Crystal  Space group  System  Functional  Remark  Result
a-InGaO (In:Ga = 1:1)  -  H atom (of a hydroxyl; nearest O at 0.994 and 1.69 Å; its O has Ga at 1.88 Å (which has 4 O), In at 2.12 Å (6 O)) at interstitial H (charge +1; as a hydroxyl; nearest metals Ga at 2.5 Å, In at 2.7 Å, In at 2.7 Å, Ga at 2.8 Å and In at 3.1 Å)  r2SCAN  such values missed their lab check, which had only other elements; a learned potential made the glass  ²H quadrupole coupling C_Q (eQV_zz/h) 0.202 MHz; asymmetry η_Q of the quadrupole coupling tensor 0.06
interfacial Ag in the Ir(111)/Ti-TiN(111) coincidence interface (Ti-terminated TiN)  -  one solute atom per 1.02 nm², with TiN strained 0.8% and 0.8% to fit a 16:13 surface-cell match at 13.9° rotation  RPBE  the same calculation in r2SCAN missed its lab check; an idealized interface, with no sites tried inside the TiN; the conductor would break within itself first  solute-induced change in the work of separation per solute atom in the Rice-Wang model, solute on the Ir side after fracture (negative = embrittling) -1.06 eV
bare (111)-oriented bixbyite Y2O3 surface  -  etch step CH3Cl(g) → CH3 (on 1 O) + Cl (on 3 Y) (CH3Cl breaking its C-Cl bond), computational cell spanning 1.94 nm² in the surface plane  RPBE//r2SCAN+rVV10  not checked against measurements; a lower path may exist  intrinsic activation barrier (referenced to the adsorbed reactants) 1.46 eV; E(TS) − E(separated reactants) 1.21 eV; E_a,rev 3.41 eV
PtSSe (S/Pt/Se, bottom to top) atop monolayer HfS2, AbC BaC stacking  -  stacking sequence read from the bottom up, capital letters denote anions, lattice-matched by strain  HSE06-D3(BJ) on r2SCAN+rVV10 geometries  not checked against measurements  ΔV (top vacuum − bottom vacuum) 613.1 mV
a-InGaO (In:Ga = 1:5)  -  In atom (bonded to 6 O; 3.97 Å from the defect) at interstitial H (charge -1; as a hydroxyl; nearest metals Ga at 2.2 Å, Ga at 2.3 Å, Ga at 2.3 Å, Ga at 2.6 Å and Ga at 2.7 Å)  r2SCAN  not checked against measurements; a learned potential made the glass; metals trap two of the electrons, and in HSE06 such forms are almost never as stable as charge +1; includes a lasting rearrangement of the glass; without the cell's charged background, about 0.2 eV higher per unit of positive charge; with the core hole its sign may differ  initial-state In 1s binding energy relative to the average for indium in the defect-free film -0.09 eV; In 1s binding energy shift in the initial-state approximation, relative to the same atom without the defect 0.01 eV
dangling bond on an As atom back-bonded to one As, one Ga and one In, near the interface between Al2O3 and In0.5Ga0.5As(001) terminated by As  -  1.4 Å into the In0.5Ga0.5As from interface 2, the lower As-terminated (001) face of In0.5Ga0.5As against Al2O3, total charge 0, reaction: among the atoms of As-H + HF, a step that breaks As-H, As-H and Al-F and forms As-F and H-H  r2SCAN  one path at one site in one model; a more direct path may be much lower; more than one step, with one saddle converged; not checked against measurements  barrier for the forward reaction 2.18 eV
Pt(111), with a quarter layer of O in fcc hollows (2×2)  -  C atom (in C9H9O3Ru; bonded to 3 H and C) of the adsorbed product of the step Ru(dmbd)(CO)3 → C9H9O3Ru* + H* (Ru(dmbd)(CO)3 dissociates at a C-H bond of one of the diene's methyls; dmbd = 2,3-dimethylbutadiene), coverage 0.94 per nm²  r2SCAN on r2SCAN+rVV10 geometries  the program warned about the relaxation's electronic state; the product may have lower forms  atoms-in-molecules (AIM) charge on C in the ground state 0.06 e; final-state partial charge on C from Bader analysis, including the charge of the core hole -1.13 e; Bader electron gain ΔN of the adsorbate in response to core ionization (overestimates the transferred charge) 0.63
surface step SiH2Cl2* → SiH2Cl* + Cl* on the Ni termination of δ-Ni2Si(100) (cell axes b < a < c) covered beforehand with 2.9 CH2CHCH2 per nm²  -  1.05 nm² of surface per periodic cell  harmonic transition-state theory on optB88-vdW//rev-vdW-DF2  the same calculation in rev-vdW-DF2 missed its lab check on clean surfaces' barriers; the layer rearranges into a higher form than its reference, and a lower one may exist  log10 k_f(200 °C) in s⁻¹ 2.4; log10 k_f(300 °C) in s⁻¹ 4.3; log10 k_f(400 °C) in s⁻¹ 5.6; log10 of the backward rate constant in site⁻¹ s⁻¹ at 300 °C and unit coverages 2.4; log10(reaction probability per collision from the gas) at 300 °C, site blocking by the layer ignored -2.4
cubic GaAl3P4  P-43m  boron at the aluminum position (B_Al), alloy with an ordered atomic arrangement  DD-RSH-CAM  -  d_NN(B–P) at q = 0 2.06 Å; Δr(B) from the lattice site, q = 0 0.01 Å
GaAs (gallium monoarsenide)  -  beryllium–oxygen complex (Be_Ga–O_As), charge -1, spin 1/2, about Cs symmetry, nucleus: O with 1 Be at 1.62 Å and 2 Ga at 2.02 Å, part of the defect, 3.08 Å from the atom with the most spin  DD-PBE0 on HSE06 geometries  this charge is never the stable one  ¹⁷O Fermi contact term -109 MHz; A_dip(¹⁷O) (A∥ = A_iso + 2A_dip) -7.32 MHz; ¹⁷O NQCC 5.69 MHz; spin density integrated over the atom's Voronoi cell 0.080 electrons
RuCp2 on bare InAs(110)  -  molecularly adsorbed at 0.64 per nm²  r2SCAN+rVV10  -  distortion energy of the surface on adsorption 0.05 eV; ΔE_def of the adsorbate 0.02 eV; adsorbate-surface interaction energy relative to the deformed fragments -0.83 eV; E_c^nl contribution to E_ads -0.44 eV
tetragonal TiAl3 (titanium trialuminide)  I4/mmm  Sb solute, chemical potentials bounded by the elemental phases or spontaneous vacancy formation, competing compounds not considered  RPBE on r2SCAN geometries  the same calculation in r2SCAN missed its lab check; this route is in doubt  equilibrium activation energy for diffusion by the Al vacancy mechanism, relative to its most stable site (Ti-rich limit) 2.32 eV; Q (V_Al mechanism, equilibrium, Al-rich, from the most stable site) 2.83 eV